Computed values

We ran PET-OMAD-S (machine-learned potential) on PdTa4 in No. 69 and found that its G_H is 49.03 GPa, its aggregate Young's modulus Y (VRH) is 135.5 GPa, its VRH Poisson's ratio is 0.382, its polycrystalline longitudinal elastic wave velocity v_l is 3.974 km s⁻¹, its polycrystalline transverse sound velocity is 1.738 km s⁻¹ and its Debye temperature derived from elastic moduli is 227.3 K. When CNbTaTe2 in No. 12 is calculated with BEEF-vdW, the density of states within about 0.2 eV of the Fermi energy is 0.255 states/eV per atom. We ran DFT-PBEsol on C2HfN2Nb3 in No. 156 (remark: doubtful: the average over energy may be far from the value at the Fermi level itself, and can even change the other way) and found that its density of states within about 0.2 eV of the Fermi energy is 0.439 states/eV per atom. We ran DFT-PBEsol on GeIn2MgO6 in No. 146 and found that its hole effective mass m_h* harmonically averaged over directions is 1.913 m_0, its G_H is 79.92 GPa, its aggregate Young's modulus Y (VRH) is 204.6 GPa, its elastic constant C11 is 303.5 GPa and its elastic constant C12 is 134.7 GPa.